First-principles data

cubic double perovskite WCdSr₂O₆ in Fm-3m, at 2 GPa by DFT (LDA) -> orientationally averaged effective hole mass (harmonic average) 0.601 m0
HfTi2SiO8 in Pm, -1.5% uniaxial strain along [010] by DFT-PBEsol -> orientationally averaged effective hole mass (harmonic average) 1.959 m0, strain-induced change in total energy 2.871 meV atom⁻¹, uniaxial normal stress (compression negative) -5.856 GPa
Na₂BaS₂ in P-3m1 by r²SCAN+D3(BJ) -> orientationally averaged effective hole mass (harmonic average) 1.030 m0
Zr₂PbSrO₆ in I-42m, -3% biaxial strain in the (001) plane by mBJ (remark: doubtful) -> orientationally averaged effective hole mass (harmonic average) 1.082 m0